First-principles data

compound  symmetry  theory  result
SrSF  Cmce  r²SCAN  root-mean-square displacement of Sr along one axis at 0 K 0.042 Å; root-mean-square displacement of S along one axis at 0 K 0.056 Å; root-mean-square displacement of F along one axis at 0 K 0.065 Å
TcBe22  Fd-3m  r²SCAN  root-mean-square displacement of Tc along one axis at 0 K 0.029 Å; root-mean-square displacement of Be along one axis at 0 K 0.064 Å
NaScS2  R-3m  r²SCAN  root-mean-square displacement of Na along one axis at 0 K 0.069 Å; root-mean-square displacement of Sc along one axis at 0 K 0.047 Å; root-mean-square displacement of S along one axis at 0 K 0.051 Å
Ag2CdGeTe4  I-4  r2SCAN+rVV10  root-mean-square displacement of Ag along one axis at 0 K 0.055 Å; root-mean-square displacement of Cd along one axis at 0 K 0.050 Å; root-mean-square displacement of Ge along one axis at 0 K 0.045 Å; root-mean-square displacement of Te along one axis at 0 K 0.044 Å